optB88-vdW//rev-vdW-DF2 predicts that the reaction Ru(CH2CHCHCH2)(PhEt)* + O* → Ru(CH2CHCCH2)(PhEt)* + OH* on Ru(10-15) precovered with 5.9 O per nm² (1.69 nm² cell, PhEt: ethylbenzene) (remark: the same calculation in rev-vdW-DF2 missed its lab check on clean surfaces' barriers; the layer rearranges into a higher form than its reference, and a lower one may exist; the search may have missed a lower arrangement of the layer; the clean surface's cell may differ in width) has a coverage-induced shift of the transition-state energy from its clean-surface value, both relative to the gas phase of 1.84 eV.
RPBE//rev-vdW-DF2 predicts that the reaction Mo((CH3)3CN)2Cl2* → Mo(CH3C(CH2)(CH3)N)((CH3)3CN)Cl2* + H* on Mo(110) precovered with 11.4 Si per nm² (1.75 nm² cell) (remark: the surface itself rearranges; the clean surface was searched harder than the layer) has a coverage-induced shift of the transition-state energy from its clean-surface value, both relative to the gas phase of 3.57 eV.
rev-vdW-DF2 gives the surface reaction N2H4(ads) → NH2NH(ads) + H(ads) on Cp-covered Rh(211) (1.7 Cp nm⁻²) (1.78 nm² cell) (remark: this method missed its lab check on clean surfaces' barriers; the search may have missed a lower arrangement of the layer; the clean surface's cell may differ in width) a coverage-induced shift of the transition-state energy from its clean-surface value, both relative to the gas phase of 0.23 eV.
optB88-vdW//rev-vdW-DF2 predicts that bond cleavage in CH3OH* to yield CH3O* and H* on Ir(111) with an acetylacetonate adlayer of 3.1 ligands nm⁻² (1.61 nm² cell, acac: acetylacetonate) (remark: the same calculation in rev-vdW-DF2 missed its lab check on clean surfaces' barriers; the layer has a lower arrangement that the search missed; the layer rearranges into a higher form than its reference, and a lower one may exist; the search may have missed a lower arrangement of the layer; it binds differently on the clean surface; the clean surface's cell may differ in width) has a coverage-induced shift of the transition-state energy from its clean-surface value, both relative to the gas phase of 0.46 eV.